Simulation summary

With SevenNet-l3i5 (machine-learned potential), we obtain for Te-I (-0.8% strain applied along the [11̄00] axis) an energy relative to the unstrained cell of 0.048 meV/atom and a uniaxial stress, positive in tension of -0.056 GPa. With SevenNet-0 (machine-learned potential), we obtain for SnWO₅ [Pmn2₁, #31] (biaxially strained by -3% in the (001) plane) (remark: doubtful) an energy relative to the unstrained cell of 26.93 meV/atom and a mean in-plane stress, positive in tension of -10.14 GPa. Calculations on Fe4Co [Fmmm] (-1.5% uniaxial strain along [100]) with MEAM (force field) yield an energy relative to the unstrained cell of 0.998 meV/atom and a uniaxial stress, positive in tension of -1.851 GPa. With rigid-ion Morse (force field), we obtain for ilmenite-type ZnSiO₃ (-0.75% strain applied along the [11̄00] axis) an energy relative to the unstrained cell of 0.376 meV/atom and a uniaxial stress, positive in tension of -1.891 GPa. With SevenNet-l3i5 (machine-learned potential), we obtain for CdZrCSe [P3m1, #156] (+1% strain applied along the [0001] axis) an energy relative to the unstrained cell of 0.365 meV/atom and a uniaxial stress, positive in tension of 0.495 GPa. With PET-OMAD-S+D3(BJ) (machine-learned potential), we obtain for NaLiNb2O6 [R3] (-1.6% biaxial strain in the (0001) plane) an energy relative to the unstrained cell of 6.029 meV/atom and a mean in-plane stress, positive in tension of -5.280 GPa. Calculations on PdAuSn₂ [P3̄m1, #164] (+1% strain applied along the [0001] axis) with CHGNet 0.3.0 (machine-learned potential) yield an energy relative to the unstrained cell of 0.228 meV/atom and a uniaxial stress, positive in tension of 0.241 GPa. With SevenNet-l3i5 (machine-learned potential), we obtain for Ag₂Cu₂OS [Cmm2, #35] (-3% strain applied along the [100] axis) (remark: doubtful: it relaxed to a cell whose proportions differ from the given one's by over 8%) an energy relative to the unstrained cell of 1.061 meV/atom and a uniaxial stress, positive in tension of -0.588 GPa. Calculations on BaSrZr2O6 [Fm-3m] (-0.8% biaxial strain in the (001) plane) with rigid-ion Morse (force field) yield an energy relative to the unstrained cell of 2.613 meV/atom and a mean in-plane stress, positive in tension of -3.665 GPa. With DFT-PBE, we obtain for SrCaTiSnO₆ [I4̄, #82] (biaxially strained by -1.5% in the (100) plane) an energy relative to the unstrained cell of 5.951 meV/atom and a mean in-plane stress, positive in tension of -4.975 GPa. Calculations on BaAg₂SnS₄ [I222, #23] (ε_biax = +1% in the (001) plane, all other strains zero) with DFT-PBEsol yield an energy relative to the unstrained cell of 1.474 meV/atom and a mean in-plane stress, positive in tension of 1.058 GPa. Calculations on RbKNb2O6 [P4/mmm] (+0.8% uniaxial strain along [001]) with DFT-r2SCAN yield an energy relative to the unstrained cell of 0.969 meV/atom and a uniaxial stress, positive in tension of 2.942 GPa. With DFT-PBE, we obtain for MoSiC2 [P-4m2] (+3% biaxial strain in the (001) plane) (remark: doubtful) an energy relative to the unstrained cell of 17.70 meV/atom. With DFT-PBEsol, we obtain for HfZrTi₂Nb₂N₆ [P3m1, #156] (biaxially strained by +1.2% in the (0001) plane) (remark: doubtful) an energy relative to the unstrained cell of 4.305 meV/atom. With MACE-MPA-0 (machine-learned potential), we obtain for PtPdNi₂Ge₄ [Pm, #6] (biaxially strained by +2.4% in the (001) plane) an energy relative to the unstrained cell of 8.452 meV/atom and a mean in-plane stress, positive in tension of 3.595 GPa. With DFT-PBEsol, we obtain for LiAgGa₂O₄ [P3m1, #156] (uniaxial ε_[0001] = +2.4%, ε⊥ = 0) an energy relative to the unstrained cell of 2.709 meV/atom and a uniaxial stress, positive in tension of 3.252 GPa. Calculations on a 2D sheet of InS (uniaxial strain of -1.2% parallel to the shortest primitive vector) with AM05 yield an energy relative to the unstrained cell of 1.436 meV/atom and a uniaxial stress, positive in tension of -0.695 N/m. Calculations on Ta₂W₂Mo [I4mm, #107] (biaxially strained by +1% in the (001) plane) with PET-OMat-S (machine-learned potential) yield an energy relative to the unstrained cell of 3.990 meV/atom and a mean in-plane stress, positive in tension of 3.775 GPa. Calculations on MgLa2TiO6 [P21/c] (+1.6% uniaxial strain along [100], other dimensions held) with DFT-PBEsol yield an energy relative to the unstrained cell of 2.515 meV/atom and a uniaxial stress, positive in tension of 4.581 GPa. Calculations on BaPbTi₂O₆ [Pmm2, #25] (-2% strain applied along the [001] axis) with DFT-PBEsol yield an energy relative to the unstrained cell of 1.108 meV/atom and a uniaxial stress, positive in tension of -1.401 GPa. With DFT-r2SCAN, we obtain for monoclinic ZrO₂ [P2₁/c, #14] (+1% strain applied along the [010] axis) (remark: doubtful: it includes the strain energy of another functional's geometry) an energy relative to the unstrained cell of 0.283 meV/atom. With CHGNet 0.3.0 (machine-learned potential), we obtain for β-Sn₃N₄ (-1% strain applied along the [0001] axis) an energy relative to the unstrained cell of 0.567 meV/atom and a uniaxial stress, positive in tension of -0.939 GPa. Calculations on In₄SiGe₃O₁₄ [R3̄m, #166] (-2% strain applied along the [11̄00] axis) with PET-OMat-S (machine-learned potential) yield an energy relative to the unstrained cell of 2.586 meV/atom and a uniaxial stress, positive in tension of -4.003 GPa. With PET-OMat-S (machine-learned potential), we obtain for a 2D sheet of NbMoS₄ (-2% equibiaxial in-plane strain) an energy relative to the unstrained cell of 9.710 meV/atom and a mean in-plane stress, positive in tension of -2.561 N/m.